{"compound": "clean NiAl(110)", "system": "ordered monolayer of the alcohol C12H26O (R-OH → RO* + ½ H2, R = dodecyl)", "method": "BEEF-vdW on rev-vdW-DF2 geometries", "remark": "not checked against measurements; a small difference, which magnifies errors", "energy change per molecule added on taking the packing density from 3.46 to 4.33 per nm² (negative if energy is released) [eV]": -1.6}
{"compound": "gaseous SiCl3(NHtBu)", "system": "name: (tert-butylamino)trichlorosilane", "method": "binary-encounter-Bethe (BEB) theory on G0W0 levels//ωB97X-D3(BJ)", "remark": "not checked against measurements", "electron energy at the ionization cross section maximum [eV]": 72}
{"compound": "β-Si3N4(0001) surface with 6.0 OH and 6.0 NH groups per nm²", "system": "surface O atom (bonded to H and Si, and to Ga of the adsorbate; accepting an H bond from N, donating an H bond to N; 0.1 Å below the adsorbate-free surface's top heavy atom) beside intact adsorbed GaMe3, coverage = 0.67/nm2", "method": "HSE06 ΔSCF on r²SCAN+rVV10 geometries", "remark": "its lab check passed, but had no case like this; the surface is metastable, as it has a lower form", "binding energy E_b of the oxygen 1s level with respect to the vacuum level of the surface without adsorbates (calibrated to one measured line) [eV]": 538.08}
{"compound": "quartz (SiO2)", "space_group": "P3_221", "system": "F_i, net magnetization 0 μB (q = +1), 1 μB (q = 0), metastable geometry for q = +1", "method": "r2SCAN meta-GGA", "remark": "the same atoms are lower as another defect; one charge would lose its carrier to a band; such values missed their lab check", "Franck–Condon relaxation energy in charge state 0 after a vertical transition from charge state +1 [eV]": 5.06}
{"compound": "wurtzite AlN", "space_group": "P63mc", "system": "Y on Al's site next to interstitial N, charge +1, spin 1, about C1 symmetry", "method": "r²SCAN on HSE06 geometries", "remark": "such values missed their lab check; not corrected for spin contamination", "spin-spin contribution to the zero-field splitting D [MHz]": 22394, "absolute value of the rhombic ZFS parameter E (spin-spin part) [MHz]": 198}
{"compound": "chromium-doped HfO2, antipolar orthorhombic phase (Pbca), 12.5% of cation sites doped, 3.12% of oxygen sites vacant as compensation", "system": "zero external stress, random alloy modelled by one Hf28Cr4O62 SQS", "method": "r2SCAN meta-GGA", "remark": "not checked against measurements", "energy relative to the polar orthorhombic Pca2_1 phase [meV per formula unit]": -9.9}
{"compound": "HCO on Ir(111) with 2.9 preadsorbed CH2CHCH2 per nm²", "system": "surface cell area 1.03 nm²", "method": "optB88-vdW//rev-vdW-DF2", "remark": "the same calculation in rev-vdW-DF2 missed its lab check on clean surfaces", "energy of formation from CH4(g), H2O(g) and H2(g) [eV]": 1.16, "adsorption energy relative to that on the clean surface (positive = destabilized) [eV]": 0.07}
{"compound": "amorphous In-Ga-Zn oxide (In:Ga:Zn = 2:1:2)", "system": "Zn atom (bonded to 4 O at 1.93 to 2.03 Å) (the lower in coupling of 2 such), defect-free, quenched sample 6", "method": "HSE06 on r²SCAN geometries", "remark": "such values missed their lab check; a learned potential made the glass", "⁶⁷Zn quadrupolar coupling constant C_Q [MHz]": -16.7}
{"compound": "amorphous multicomponent oxide with In, Ga and Zn cations in a mole ratio of 1:1:4", "system": "Zn atom (bonded to 4 O at 1.91 to 2.06 Å), defect-free, melt-quenched sample 5", "method": "r2SCAN meta-GGA", "remark": "such values missed their lab check; a learned potential made the glass", "⁶⁷Zn quadrupolar coupling constant C_Q [MHz]": -21.7, "EFG asymmetry parameter η": 0.75}
{"compound": "reaction of the F⁻ anion with GeH2(SiH3)–SiH3 (model compound for SiGe) that cleaves the Ge–Si linkage in water", "system": "adduct-free direct pathway, 1 M etchant, 2 added explicit waters", "method": "LC-ωPBE-D3(BJ)/SMD//B3LYP-D4", "remark": "this method missed its lab check", "ΔG of the reactant complex vs. separated reactants (25 °C) [kJ/mol]": 35.4, "Gibbs energy of the first transition state relative to the separated reactants (Ge-F forms, Ge-O forms and Ge-Si breaks, 25 °C) [kJ/mol]": 172.4, "G(intermediate) − G(separated reactants) at 25 °C (bond broken, new group on the center) [kJ/mol]": 168.0, "Gibbs free energy change from the isolated reactants to the second transition state (hydrogen transfer) at 25 °C [kJ/mol]": 167.8, "product-complex free energy at 25 °C, referenced to the free reactants [kJ/mol]": 51.5}
{"compound": "otherwise H-saturated Si(001)(2×1)", "system": "reaction Si4H10(g) → Si2H5* + Si2H5* (dissociative adsorption) at the two atoms of one dimer (bare Si and bare Si), 2.36 nm² surface cell", "method": "r²SCAN+rVV10", "Si-Si distance at the transition state (a bond that the reaction forms, longer of two) [Å]": 2.66, "ν_i(TS), lower bound [cm⁻¹]": 184}
{"compound": "a-ZrO2-coated a-SiO2", "system": "O atom (bonded to 3 Zr at 2.00 to 2.24 Å; 3.5 Å from the defect's centre; 4.4 Å into the amorphous ZrO2 from the interface) at interstitial H (charge -1; 3.1 Å into the amorphous ZrO2 from the interface) in a stack", "method": "HSE06 hybrid DFT", "remark": "one small model of the interface", "ground-state IAO charge of O [e]": -0.74}
{"compound": "wurtzite GaN", "space_group": "P63mc", "system": "Ru on Ga's site, charge +2, spin 1/2, about Cs symmetry, nucleus: Ga with 4 N at 1.92 to 2.02 Å, 3.24 Å from the atom with the most spin, mean of 2 alike", "method": "PBEsol on HSE06 geometries", "remark": "the isotropic part lacks core polarization", "gallium-69 contact hyperfine constant [MHz]": 8.56, "Ga-69 dipolar hyperfine constant A_dip (A∥ = A_iso + 2A_dip) [MHz]": 2.07}
{"compound": "surface obtained by adsorbing 5.5 HBr per nm² on the bare (001) face of anatase TiO2", "system": "1.28 nm² surface cell", "method": "r²SCAN+rVV10", "remark": "a rebuilt layer, which a real surface needn't reach; from a provisional projection; the starting surface has a lower form", "ICOHP before modification, averaged over the intact back bonds between Ti and lifted surface O bound to 2 added H [eV]": -5.30, "mean ICOHP per surviving O–Ti back bond on the modified surface (lifted surface O bonded to 2 of the added H atoms) [eV]": -3.07}
{"compound": "InGaZnO4", "space_group": "P2/m", "system": "Al_Zn–Vac_In center, cation-ordered structure, In site coordinated by 6 O, average distance 2.19 Å, total magnetic moment 1 μB for q = +1 and 2 μB for q = 0, metastable configuration for q = +1", "method": "DD-r²SCAN", "remark": "the same atoms are lower as another defect; may be a broken-symmetry spin state; one charge is never the lowest (negative U); the spin is unsure; such barriers missed their lab check, and real ones can be far lower", "classical thermal barrier for hole capture from the 1D configuration-coordinate model, starting charge state 0 [eV]": 0.00, "Marcus barrier for valence-band hole capture by the 0 charge state [eV]": 0.01}
{"compound": "amorphous Ga-Zn-O with Ga:Zn = 5:1", "system": "O atom (bonded to 3 Ga; 3.60 Å from the defect) at an O vacancy with one H 4.0 Å away (charge +1; as H on metal; the missing O was bonded to 3 Ga; the metals nearest to the vacant site are Ga at 1.7 Å, Ga at 2.1 Å, Ga at 2.4 Å, Ga at 3.0 Å and Ga at 3.4 Å)", "method": "r2SCAN meta-GGA", "remark": "not checked against measurements; a learned potential made the glass; includes a lasting rearrangement of the glass; without the cell's charged background, about 0.2 eV higher per unit of positive charge; with the core hole its sign may differ", "initial-state O 1s core-level binding energy shift relative to the O average in the defect-free film [eV]": -0.06, "O 1s binding energy shift without final-state effects, relative to the same atom in the absence of the defect [eV]": -0.33}
{"compound": "pristine W(110)", "system": "ordered monolayer of the carboxylic acid C19H38O2 (R-COOH → RCOO* + ½ H2, R = octadecyl), 4.72 × 10¹⁴ molecules/cm², 1 per cell", "method": "rev-vdW-DF2", "remark": "not checked against measurements; a carboxylate has bent over, and binds through its carbon too", "reaction energy per molecule relative to the uncoated surface and gas-phase molecules (negative = favorable) [eV]": -3.67, "area-normalised energy of reaction between the uncoated substrate and the vapour (negative when exothermic) [eV/nm²]": -17.3}
{"compound": "amorphous Ga-Zn-O with Ga:Zn = 2:1", "system": "O atom (bonded to 2 Ga and 1 Zn; to 3 Ga and 1 Zn without the defect; 3.01 Å from the defect) at interstitial H (charge +1; as a hydroxyl; nearest metals Zn at 2.4 Å, Zn at 2.5 Å, Ga at 2.6 Å, Zn at 2.7 Å and Ga at 3.0 Å)", "method": "HSE06 on r²SCAN geometries", "remark": "such values missed their lab check; a learned potential made the glass; includes a lasting rearrangement of the glass", "¹⁷O NMR quadrupolar coupling parameter C_Q [MHz]": -4.23}
{"compound": "the reaction Si2H6* → SiH3SiH2* + H* on Ni/Si-terminated NiSi(111) precovered with 1.7 CH2CHCH2 per nm²", "system": "1.16 nm² cell", "method": "optB88-vdW//rev-vdW-DF2", "remark": "not checked against measurements; an adsorbed state may be short-lived; it may split as it lands", "ΔE_r (each adsorbed species calculated separately) [eV]": -1.10}
{"compound": "layered hexagonal phase of AlN containing magnesium at 16.7% and zirconium at 16.7% of the cation sites, constrained to stay flat", "system": "film constrained in plane to the (0001) net of the wurtzite phase, equibiaxial strain +2%, alloy modeled by one Al32Mg8Zr8N48 SQS", "method": "DFT (PBEsol)", "remark": "not checked against measurements", "a-axis lattice parameter [angstrom]": 3.316, "c-axis lattice parameter [angstrom]": 4.429}
{"compound": "O vacancy near an interface of the HfO2/SiO2/Si(001) stack", "system": "depth 4.6 Å into a-HfO2 from the second SiO2–HfO2 interface (interface 3), bonded to 3 Hf", "method": "HSE06 hybrid DFT", "remark": "one site in one model; shallow levels aren't counted; includes a wider rearrangement of the stack; a lower structure may be missing", "equilibrium charge state at E_F = E_VBM of Si [e]": 2, "equilibrium charge state at E_F = E_C in Si [e]": 0.00}
{"compound": "aminated monoclinic HfO2(001) (bridging NH2: 3.8 nm⁻², bridging OH: 3.8 nm⁻²)", "system": "surface N atom (bonded to 3 H and Hf; 1.0 Å above the adsorbate-free surface's top heavy atom) beside reacted H2O (split into OH (on Hf) and H (on N)), coverage = 0.95/nm2", "method": "HSE06 ΔSCF on r²SCAN+rVV10 geometries", "remark": "its lab check passed, but had no case like this; the surface is metastable, as it has a lower form; other products may be lower", "binding energy E_b of the nitrogen 1s level with respect to the vacuum level of the surface without adsorbates (calibrated to one measured line) [eV]": 405.13}
{"compound": "amorphous multicomponent oxide with In, Ga and Zn cations in a mole ratio of 1:3:6", "system": "O atom (bonded to 2 Ga and 1 Zn; 2.80 Å from the defect) at an O vacancy holding one H (charge -1; as H on metal; the missing O was bonded to 1 Ga and 3 Zn; nearest metals Zn at 1.7 Å, Ga at 1.8 Å, Zn at 2.1 Å, Zn at 2.1 Å and Ga at 3.4 Å)", "method": "HSE06 on r²SCAN geometries", "remark": "such values missed their lab check; a learned potential made the glass; it may ionize in a larger cell; metals trap two of the electrons, and in HSE06 such forms are almost never as stable as charge +1", "¹⁷O NMR quadrupolar coupling parameter C_Q [MHz]": 5.46}
{"compound": "pristine InP(110)", "system": "surface P atom (bonded to 3 In, and to Si of the adsorbate; 0.4 Å below the adsorbate-free surface's top heavy atom) beside reacted SiH2I2 (split into H2ISi (on In and P) and I (on In)), coverage = 0.68/nm2", "method": "PBEsol ΔSCF on r²SCAN+rVV10 geometries", "remark": "its lab check passed, but had no case like this; other products may be lower", "binding energy E_b of the phosphorus 2p3/2 level with respect to the vacuum level of the surface without adsorbates (calibrated to one measured line) [eV]": 134.08, "P 2p3/2 core-level shift with respect to the substrate line [eV]": 0.57}
{"compound": "hydrogen-passivated germanium (110) surface outside the reaction site", "system": "reaction CH3* + H* → CH4(g) (recombinative desorption) at two top atoms that face each other across a trough (Ge-CH3 and Ge-H), 1.36 nm² surface cell", "method": "transition-state theory on rev-vdW-DF2//r²SCAN+rVV10", "remark": "r2SCAN+rVV10 missed its lab check on barriers; a state with two lone dangling bonds may have a lower, spin-polarized form", "log10 k (s⁻¹) for barrier crossing from the initial state of the path, 300 °C": -3.0, "log10 k (s⁻¹) for barrier crossing from the initial state of the path, 400 °C": -0.6, "log10 k (s⁻¹) for barrier crossing from the initial state of the path, 500 °C": 1.2}
{"compound": "interstitial O near the polar-face SiO2/4H-SiC interfaces, model 3", "system": "5.6 Å deep on the 4H-SiC side of interface 1, Si-face 4H-SiC(0001)/SiO2, 1 C + 2 Si bonds at q = +2, 4 Si bonds at q = -2", "method": "HSE06 hybrid DFT", "remark": "one site in one model; its depth differs with its charge", "total spin magnetization in charge state -2 [μB]": 0.00, "shortest bond length of the O atom, to Si, charge state -2 [angstrom]": 1.759, "q_IAO(O), charge state -2 [e]": -0.90}
{"compound": "gaseous SnMe3(OSiMe3)", "system": "name: trimethyl(trimethylsiloxo)tin", "method": "binary-encounter-Bethe (BEB) theory on G0W0 levels//ωB97X-D3(BJ)", "remark": "not checked against measurements", "total cross section for ionization by electron impact at 10 eV [Å²]": 0.0355, "total cross section for ionization by electron impact at 12 eV [Å²]": 0.922, "total cross section for ionization by electron impact at 15 eV [Å²]": 3.78, "total cross section for ionization by electron impact at 20 eV [Å²]": 10.7, "total cross section for ionization by electron impact at 30 eV [Å²]": 20.2, "total cross section for ionization by electron impact at 50 eV [Å²]": 27.4}
{"compound": "(6-1-50) Co surface", "space_group": "P6_3/mmc", "system": "non-reconstructed, misoriented from (10-10), terraces capped by a narrowly spaced plane pair, energetically preferred edge termination at the PBEsol level, its lowest-coordination site being Co with 7 nearest neighbors", "lab value": "Co (Fm-3m): mean surface energy = 2.282 J/m² (high temperature, near melting point)", "method": "r²SCAN+rVV10 on rescaled PBEsol geometries", "remark": "not checked against measurements", "specific surface energy [J/m²]": 2.79}
{"compound": "O2 adsorbed on bare TiC(100)", "system": "coverage 0.82 per nm², intact", "method": "rev-vdW-DF2", "remark": "the same calculation in r2SCAN+rVV10 missed its lab check; at best metastable, as a reacted form is lower in r2SCAN+rVV10", "adsorbate binding energy E_b (more negative = stronger binding) [eV]": -0.90}
{"compound": "layered hexagonal phase of AlN containing magnesium at 8.33% and hafnium at 8.33% of the cation sites, constrained to stay flat", "system": "film constrained in plane to the (0001) net of the wurtzite phase, equibiaxial strain +2%, alloy modeled by one Al40Mg4Hf4N48 SQS", "method": "DFT (PBEsol)", "remark": "not checked against measurements", "a-axis lattice parameter [angstrom]": 3.243, "c-axis lattice parameter [angstrom]": 4.368}
{"compound": "1,3-C6H8 on (CH3)3CN-precovered Mo(110) (2.9 nm⁻²)", "system": "1.75 nm² cell, chd: 1,3-cyclohexadiene", "method": "optB88-vdW//rev-vdW-DF2", "remark": "the same calculation in rev-vdW-DF2 missed its lab check on clean surfaces; the clean surface's cell may differ in width", "adsorption energy relative to that on the clean surface (positive = destabilized) [eV]": 1.23}
{"compound": "pristine GaP(110) surface", "system": "etch step HF(g) → F (on 1 Ga) + H (on 1 P) (HF splitting its H-F bond, starting over Ga and P), 1.25 nm² surface cell", "method": "ωB97M-V//r²SCAN+rVV10", "remark": "not checked against measurements", "reactant adsorption energy before reaction (negative means binding) [eV]": -0.59, "ΔE_rxn (separated reactants → product) [eV]": -0.95, "energy of the lowest-lying product found for the same dissociation relative to the separated reactants (connectivity may differ from that written) [eV]": -1.19}